Computed values

| crystal | symmetry | system | method | D(E) averaged from about 0.2 eV below to about 0.2 eV above EF [states/eV per atom] |
|---|---|---|---|---|
| Al2Cu2Ag2Au3 | P3m1 | at 3 GPa | DFT-PBEsol | 0.276 |
| Hf5Cd | P-62m | - | DFT (LDA) | 0.805 |